Computed values

ordered In0.75Al0.25P (space group #156), (11-20) face, 8.1-Å-thick slab
functional: DFT-PBEsol
average nearest-neighbour interatomic distance: 2.447 Å
distance between the top and bottom atomic planes of the slab: 6.718 Å
shortest interatomic contact: 2.310 Å

CoCu (space group #187), (11-20) face, 7.4-Å-thick slab
functional: DFT-PBEsol
average nearest-neighbour interatomic distance: 2.353 Å
distance between the top and bottom atomic planes of the slab: 6.114 Å
shortest interatomic contact: 2.279 Å

BiInSb4Te9 (space group #8), 2D slab, 2 layers thick
functional: PBE+D3(BJ)
average nearest-neighbour interatomic distance: 3.004 Å
thickness excluding van der Waals radii: 17.44 Å
average interlayer spacing: 10.01 Å

CoPd3 (space group #221), (111) face, 6.7-Å-thick slab
functional: DFT-PBE
average nearest-neighbour interatomic distance: 2.662 Å
distance between the top and bottom atomic planes of the slab: 4.474 Å
shortest interatomic contact: 2.612 Å

WCSe (space group #31), 2D slab, 1 ML
functional: PBE+D3(BJ)
average nearest-neighbour interatomic distance: 2.031 Å
thickness excluding van der Waals radii: 4.633 Å
cell length a: 3.091 Å
cell length b: 4.333 Å

C7Si (space group #156), (11-20) face, 5.3-Å-thick slab
functional: DFT-PBEsol
average nearest-neighbour interatomic distance: 1.435 Å
distance between the top and bottom atomic planes of the slab: 4.791 Å
shortest interatomic contact: 1.366 Å

NiCuAl2 (space group #123), (110) face, 6.2-Å-thick slab
functional: DFT-PBE
average nearest-neighbour interatomic distance: 2.496 Å
distance between the top and bottom atomic planes of the slab: 4.282 Å
shortest interatomic contact: 2.416 Å

HfZrTiN3 (space group #156), (11-20) face, 4.7-Å-thick slab
functional: DFT (r2SCAN)
average nearest-neighbour interatomic distance: 2.125 Å
distance between the top and bottom atomic planes of the slab: 3.085 Å
shortest interatomic contact: 2.052 Å

rutile VO2 (space group P42/mnm), (001) surface, 5.6 Å film
functional: DFT-PBEsol
average nearest-neighbour interatomic distance: 1.773 Å
distance between the top and bottom atomic planes of the slab: 4.414 Å
shortest interatomic contact: 1.739 Å

ordered Mg0.5Zn0.5O (space group #156), (11-20) face, 9.9-Å-thick slab
functional: DFT-PBE
average nearest-neighbour interatomic distance: 1.948 Å
distance between the top and bottom atomic planes of the slab: 8.321 Å
shortest interatomic contact: 1.885 Å

YGa2, (11-20) surface slab, around 13 angstroms thick, outermost gallium swapped out for silicon
functional: DFT-PBE
average nearest-neighbour interatomic distance: 2.672 Å
thickness excluding van der Waals radii: 10.66 Å
separation between a replacement atom and the closest atom in the rest of the thin film: 2.434 Å

ZnSiCS (space group R3m), (11-20) surface, 4.9 Å film
functional: DFT-PBEsol
average nearest-neighbour interatomic distance: 1.949 Å
distance between the top and bottom atomic planes of the slab: 4.114 Å
shortest interatomic contact: 1.790 Å

ZrSn2S6 (space group #12), 2D slab, 2 layers thick
functional: PBE+D3(BJ)
average nearest-neighbour interatomic distance: 2.564 Å
thickness excluding van der Waals radii: 8.815 Å
average interlayer spacing: 5.830 Å

bismuth, (11-20) surface slab, around 9 angstroms thick, outermost bismuth swapped out for tin
functional: DFT-PBEsol
average nearest-neighbour interatomic distance: 3.046 Å
thickness excluding van der Waals radii: 6.443 Å
separation between a replacement atom and the closest atom in the rest of the thin film: 3.046 Å

pyrite-type palladium diselenide, (100) face, 6.2-Å-thick slab
functional: DFT-PBEsol
average nearest-neighbour interatomic distance: 2.464 Å
distance between the top and bottom atomic planes of the slab: 4.631 Å
shortest interatomic contact: 2.438 Å

ilmenite zinc metastannate, (0001) face, 14.0-Å-thick slab
functional: DFT-PBEsol
average nearest-neighbour interatomic distance: 1.993 Å
distance between the top and bottom atomic planes of the slab: 11.91 Å
shortest interatomic contact: 1.884 Å